HSE06 (relaxed in HSE06) gives oxygen interstitial defect in amorphous In-Ga-Zn oxide of metal composition In:Ga:Zn = 5:1:6 (at a site where it rests at charge 0 as a peroxide ion, with O bonded to In at 2.20 Å, In at 2.28 Å, In at 2.55 Å, and O bonded to In at 2.23 Å, In at 2.28 Å, Zn at 2.40 Å) (remark: a learned potential made the glass; not checked against measurements, and a related check on crystals missed; one site in one model) a transition level ε(0/-) measured down from the CBM of 0.05 eV and a transition level ε(0/-) measured from the VBM of 2.24 eV.